When PdSn (P6/mmm) (on the lattice of AgSn) is calculated with PBEsol+DMFT, the max. long-lived d moment (PM state) is 0.020 μB, the max. instantaneous d moment is 0.676 μB and the quasiparticle mass enhancement factor m*/m_b is 1.016. When ordered Rb₀.₄Na₀.₆Br (C2/m, monoclinic) is calculated with PET-OMat-S+D3(BJ) (machine-learned potential) (remark: without LO-TO splitting), the highest phonon wavenumber at q = 0 (without LO–TO splitting) is 195 1/cm.